the reaction cyclo[CH2CH2CH2CH2CH]* → cyclo[CH2CH2CH2CHCH]* + H* on Sc/Si-terminated ScSi(010) (axes c < a < b) by harmonic transition-state theory on rev-vdW-DF2 (remark: this method missed its lab check on barriers; the program warned about an electronic state) => log10(kf/s⁻¹) at 200 °C 6.9, log10(kf/s⁻¹) at 300 °C 8.0, log10(kf/s⁻¹) at 400 °C 8.8, log10 of the reverse rate constant in s⁻¹ at 300 °C, per site at unit coverages 9.6
reaction HCO(a) → CH(a) + O(a) on Al-terminated γ-TiAl(110) by harmonic transition-state theory on rev-vdW-DF2 (remark: this method missed its lab check on barriers) => log10(kf/s⁻¹) at 200 °C 10.8, log10(kf/s⁻¹) at 300 °C 11.2, log10(kf/s⁻¹) at 400 °C 11.5, log10 of the reverse rate constant in s⁻¹ at 300 °C, per site at unit coverages -8.2
C2H5(a) → C2H4(a) + H(a) on the Ru(0001) facet by harmonic transition-state theory on optB88-vdW//rev-vdW-DF2 (remark: the same calculation in rev-vdW-DF2 missed its lab check on barriers) => log10(kf/s⁻¹) at 200 °C 10.4, log10(kf/s⁻¹) at 300 °C 10.8, log10(kf/s⁻¹) at 400 °C 11.1, log10 of the reverse rate constant in s⁻¹ at 300 °C, per site at unit coverages 7.3
reaction Rh(acac)(CO)2* → Rh(CH3C(O)CHC(CH2)O)(CO)2* + H* on Rh(211), acac: acetylacetonate by harmonic transition-state theory on RPBE//rev-vdW-DF2 => log10(kf/s⁻¹) at 200 °C 4.7, log10(kf/s⁻¹) at 300 °C 6.1, log10(kf/s⁻¹) at 400 °C 7.0, log10 of the reverse rate constant in s⁻¹ at 300 °C, per site at unit coverages 6.0, reactive sticking coefficient at 300 °C (log10) 0.0
the reaction AlHCl2* → AlCl2* + H* on Al-terminated Al3Ta(110) by harmonic transition-state theory on rev-vdW-DF2 (remark: this method missed its lab check on barriers) => log10(kf/s⁻¹) at 200 °C 6.5, log10(kf/s⁻¹) at 300 °C 7.9, log10(kf/s⁻¹) at 400 °C 8.8, reactive sticking coefficient at 300 °C (log10) 0.0
the reaction Co(PF3)* → Co* + PF3* on Co(0001) by harmonic transition-state theory on optB88-vdW//rev-vdW-DF2 (remark: the same calculation in rev-vdW-DF2 missed its lab check on barriers; a bond is so stretched that an adsorbate may be little more than its pieces; a ligand is bound by another atom than usual; no saddle, as the path falls straight to the products) => log10(kf/s⁻¹) at 200 °C 12.7, log10(kf/s⁻¹) at 300 °C 12.6, log10(kf/s⁻¹) at 400 °C 12.5
hydrogen loss from adsorbed CH2NCH (CH2NCH* → CH2NC* + H*) on the Ni/Si-terminated NiSi(010) slab with bulk axes b < a < c by harmonic transition-state theory on r²SCAN+rVV10//rev-vdW-DF2 (remark: the same calculation in rev-vdW-DF2 missed its lab check on barriers) => log10(kf/s⁻¹) at 200 °C 1.6, log10(kf/s⁻¹) at 300 °C 3.7, log10(kf/s⁻¹) at 400 °C 5.1, log10 of the reverse rate constant in s⁻¹ at 300 °C, per site at unit coverages 5.5
surface reaction H2(ad) → 2 H(ad) on Mo(110) with coadsorbed CH2CHCH2 (2.7 nm⁻²), surface cell area 1.12 nm² by harmonic transition-state theory on optB88-vdW//rev-vdW-DF2 (remark: the same calculation in rev-vdW-DF2 missed its lab check on clean surfaces' barriers) => log10(kf/s⁻¹) at 200 °C 13.0, log10(kf/s⁻¹) at 300 °C 13.1, log10(kf/s⁻¹) at 400 °C 13.0, log10 of the reverse rate constant in s⁻¹ at 300 °C, per site at unit coverages 4.9, log10 γ (reaction probability per gas-phase collision with the surface, no blocking by the layer, 300 °C) 0.0